β-phase Si3N4 (0001) surface with areal densities of 6.0 NH2/nm² and 6.0 NH/nm², band of the N-H stretch of hydrogen-bonded NH2 bonded to Hf and Si (one mode per cell) at the reacting site before the step N-H* + N-HfCl3* → (N)2HfCl2* + HCl (earlier: HfCl4 binds at N-H and loses Cl as HCl), 1.5 nm² supercell
functional: rev-vdW-DF2
mean length of the stretching bonds: 1.036 Å

α-cristobalite SiO2(101) surface with 4.9 single silanol groups per nm², band of the O-H stretch of weakly hydrogen-bonded OH bonded to Si and Zn (one mode per cell) at the reacting site after the step Zn-O-H* + Hf(NMe2)4 → Zn-O-Hf(NMe2)3* + HNMe2 (earlier: ZnMe2 binds at O-H and loses Me as CH4, then H2O replaces the grafted group's Me with OH, releasing CH4), 1.6 nm² supercell
functional: r2SCAN+rVV10
remark: the product may have lower forms
mean length of the stretching bonds: 0.972 Å
Cartesian force constant between the bond's two atoms (along the bond): 45.5 eV/Å²
hydrogen-bond length from H to O: 2.32 Å

(2×1) Si(001) with H termination everywhere else, band of the symmetric Ge-H stretch of GeH2 bonded to Ge and Si (one mode per cell) at the reacting site after the step Ge2H6(g) → Ge2H5* + H* (at the two atoms of one dimer (bare Si and bare Si)), 2.4 nm² supercell
functional: PBEsol
remark: the product may have lower forms
mean length of the stretching bonds: 1.543 Å

amorphous InGaZnO4 with 6.9 OH/nm², band of the Ga-O stretch of OH bonded to Ga (one mode per cell) at the reacting site before the step O-H* + SiH3(NiPr2) → O-SiH3* + HNiPr2, 1.2 nm² supercell
functional: PBEsol
remark: one small patch, and a learned potential made the glass
mean length of the stretching bonds: 1.785 Å